hexagonal germanium(0001) surface (space group P6₃/mmc), 17.4 Å film; DFT (PBEsol); mean nearest-neighbour (NN) spacing 2.869 angstrom; z_max − z_min of the slab's atomic positions 14.18 angstrom; minimum interatomic distance 2.806 angstrom
B2NP (space group R3m), (11-20) surface, 8.7 Å film; GLLB-SC; calculated minimum direct energy gap 1.526 eV
rhombohedral Ga₄AlSb₅(112̄0) surface (space group R3m), 4.3 Å film; PBE0; calculated minimum direct energy gap 2.525 eV; vs experimental value: Al0.2Ga0.8Sb (alloy, F-43m): band gap = 0.94 eV (300 K, cast ingot, p-type 8.6e17 to 2.8e18 cm-3, optical)
Mg3SeTe2 (space group P63mc), (10-10) surface, 11.7 Å film; DFT (PBE); mean nearest-neighbour (NN) spacing 2.664 angstrom; z_max − z_min of the slab's atomic positions 9.809 angstrom; minimum interatomic distance 2.461 angstrom
In (space group Im-3m); r2SCAN meta-GGA; electronic density of states near the Fermi level (within about 0.4 eV) 0.458 states/eV per atom; stiffness matrix element C11 35.82 GPa; stiffness matrix element C12 43.12 GPa; stiffness matrix element C44 5.68 GPa
lautite (CuAsS), (100) face, 17.1 Å film; r2SCAN meta-GGA; calculated minimum direct energy gap 0.287 eV
ZnTiAs2S8 (space group C2); DFT-LDA; calculated energy gap 0.30 eV
cubic cesium iodide (space group Fm3̄m), Se on the I site (Se_I), 1 in 16; DFT (PBEsol); lattice parameter a 7.622 angstrom; mean dopant–neighbour distance over the 6 closest atoms 3.728 angstrom; ΔV_atom/V_atom -0.924 %